Formula & Symmetry & System & Method & Result & experiment \\
\hline
monoclinic silicon monotelluride (SiTe) & C2 & ε_[100] = +1%, uniaxial & HSE06+D3 & calculated band-gap energy 0.75 eV & unstrained SiTe (amorphous): optical gap 1.24 eV (mobility edge to mobility edge transition, pump-probe reflectivity) \\
BaSrCrSnO6 & F-43m & -3% biaxial strain in the (001) plane & MS0 & magnetic moment per atom 0.20 μB/atom & - \\
MnFe2Al & I4/mmm & - & PBEsol & highest spin magnetic moment among all atomic sites 2.121 μB & - \\
MoCu2B4 & Immm & +2.25% uniaxial strain along [010], other dimensions held & PBEsol & electronic density of states near the Fermi level (within about 0.2 eV) 0.572 states/eV per atom; strain energy per atom 4.649 meV/atom; uniaxial tensile stress (negative in compression) 7.573 GPa & - \\
Fe2Se3 & R-3 & - & PET-OMat-S (machine-learned potential) & elastic stiffness c11 70.59 GPa; elastic stiffness c12 32.01 GPa; elastic stiffness c13 27.74 GPa; elastic stiffness c33 46.47 GPa; elastic stiffness c44 1.18 GPa & - \\
monoclinic C16H10ZnN4S4 & C2 & - & DD-r2SCANH & calculated minimum direct band gap 4.866 eV & - \\
Sn5SSe4 & C2/m & - & SevenNet-0 (machine-learned potential) & G_VRH 19.20 GPa; Hill Young's modulus EH 50.95 GPa; Hill-averaged Poisson ratio 0.327; longitudinal wave speed cL in a polycrystal 3.604 km/s; polycrystalline transverse sound velocity 1.829 km/s; Debye temperature derived from elastic moduli 202.9 K & - \\
monoclinic CsCdSbP2 & C2/m & - & PET-MAD-S 1.6 (machine-learned potential) & E_f -0.30 eV atom⁻¹ & - \\